Simulation summary

Crystal  Case  Functional  Remark  Result
Ga DB backed by three N atoms near the interface of SiO2 with the polar faces of Al0.25Ga0.75N  0.6 Å into the Al0.25Ga0.75N from interface 1, the metal face, (0001), of Al0.25Ga0.75N against SiO2, total charge 0, reaction: among the atoms of Ga• + H2S, a step that breaks Ga-O and S-H and forms Al-S, Ga-O and O-H  DFT-HSE06  one path at one site in one model; a more direct path may be much lower; more than one step, with one saddle converged; not checked against measurements  forward reaction barrier 1.22 eV; backward barrier 1.41 eV
HfO2/SiO2 on Si(110)  Si dangling bond (backed by three Si, a centre of the Pb family) near the interface, 0.6 Å into the Si from interface 4, the lower (110) face of Si against SiO2, total charge 0, reaction: Si• + H2 → Si-H + H  LC-ωPBE  one path at one site in one model; the released atom ends up bonded, not free; the same calculation in HSE06 missed its lab check  forward reaction barrier 1.28 eV; backward barrier 1.40 eV; E_FS − E_IS -0.12 eV
O vacancy near the interface of SiO2 on the (0001) and (000-1) faces of 4H-SiC  5.2 Å into the amorphous SiO2 from interface 1, the Si face, (0001), of 4H-SiC against SiO2, total charge 0, reaction: Si-Si + NH3 → Si-NH2 + H-Si  DFT-r2SCAN  one path at one site in one model; an end point may not be fully relaxed; more than one step, with one saddle converged; the path dips below its start; the reactants have a lower arrangement; not checked against measurements  forward reaction barrier 0.76 eV
threefold-coordinated Si atom with one dangling bond and three O neighbours, near the interface between SiO2 and Si(001)  3.1 Å into the amorphous SiO2 from interface 1, total charge 0, reaction: Si-H → bare Si + H on a nearby anion  RPBE  one path at one site in one model; the same calculation in HSE06 missed its lab check  forward reaction barrier 3.31 eV; backward barrier 1.02 eV; E_FS − E_IS 2.29 eV
a Si dangling bond (backed by three Si) near the interface of HfO2 on Si(001)  0.6 Å into the Si from interface 1, the upper (001) face of Si against HfO2, total charge 0, reaction: Si-H + NH3 → Si-NH2 + H2  HISS  one path at one site in one model; the bonds that change differ from those named; not checked against measurements  forward reaction barrier 0.32 eV; backward barrier 0.56 eV; E_FS − E_IS -0.24 eV
Ge3≡Ge• dangling bond near the HfO2/Ge(001) interface  0.7 Å into the Ge from interface 2, the lower (001) face of Ge against HfO2, total charge 0, reaction: among the atoms of Ge• + HCl, a step that breaks Ge-Ge, Hf-O and O-H and forms Ge-H and Hf-Cl  r²SCAN+rVV10  one path at one site in one model; a more direct path may be much lower; the start was held apart, and is no minimum; more than one step, with one saddle converged; not checked against measurements  forward reaction barrier 1.91 eV
O vacancy near the amorphous Al2O3/amorphous SiO2 interface  0.5 Å into the amorphous Al2O3 from interface 2, total charge +1, reaction: H in the O vacancy → the vacancy + H on a nearby anion  DFT-r2SCAN  one path at one site in one model; not checked against measurements  forward reaction barrier 2.36 eV; backward barrier 1.20 eV; E_FS − E_IS 1.16 eV
SiO2 on Si0.75Ge0.25(001) strained to Si  Si dangling bond (backed by two Si and one Ge, a model of the Pb1 centre) near the interface, 1.0 Å into the Si0.75Ge0.25 from interface 1, total charge -1, reaction: Si-H → H in one of that atom's back bonds  DFT-r2SCAN  one path at one site in one model; a carrier stays in the bands, so the reacting atoms have another charge; the same calculation in HSE06 missed its lab check  forward reaction barrier 1.93 eV; backward barrier 0.05 eV; E_FS − E_IS 1.88 eV
AsGaIn≡As• centre near the interface of Al2O3 on As-terminated In0.5Ga0.5As(001)  1.4 Å into the In0.5Ga0.5As from interface 2, the lower As-terminated (001) face of In0.5Ga0.5As against Al2O3, total charge 0, reaction: As-H + H2O → As-OH + H2  DFT-r2SCAN  one path at one site in one model; an end point may not be fully relaxed; may include a change elsewhere in the stack; more than one step, with one saddle converged; the path dips below its start; not checked against measurements  forward reaction barrier 1.63 eV
V_O near the GeO2/Ge(001) interface  2.1 Å into the amorphous GeO2 from interface 1, total charge 0, reaction: Ge-Ge + H2O → Ge-OH + H-Ge  r²SCAN+rVV10  one path at one site in one model; not checked against measurements  forward reaction barrier 1.55 eV; backward barrier 0.76 eV; E_FS − E_IS 0.79 eV
intact O site in the near-interface region of amorphous SiO2 on β-Ga2O3(-201)  1.0 Å into the β-Ga2O3 from interface 1, total charge +1, reaction: O-H → H on another O, sought towards the channel's middle  DFT-HSE06  one path at one site in one model; not checked against measurements  forward reaction barrier 1.89 eV; backward barrier 1.85 eV; E_FS − E_IS 0.04 eV
Ga DB backed by three N atoms near the GaN(0001)/HfO2 interface  0.7 Å into the GaN from interface 1, the Ga face, (0001), of GaN against HfO2, total charge 0, reaction: Ga-H + H2O → Ga-OH + H2  r²SCAN+rVV10  one path at one site in one model; not checked against measurements  forward reaction barrier 1.28 eV; backward barrier 1.26 eV; E_FS − E_IS 0.02 eV
near-interface Si dangling bond backed by three O, SiO2 on Si0.5Ge0.5(001) strained to Si  3.6 Å into the amorphous SiO2 from interface 2, total charge 0, reaction: Si-H + HF → Si-F + H2  HISS  one path at one site in one model; the reactants have a lower arrangement; not checked against measurements  forward reaction barrier 1.29 eV; E_FS − E_IS -1.55 eV
O vacancy near the amorphous HfO2/amorphous SiO2 interface  1.4 Å into the amorphous SiO2 from interface 2, total charge +1, reaction: H in the O vacancy → the vacancy + H on a nearby anion  DFT-r2SCAN  one path at one site in one model; an end point may not be fully relaxed; may include a change elsewhere in the stack; more than one step, with one saddle converged; the reactants have a lower arrangement; not checked against measurements  forward reaction barrier 3.08 eV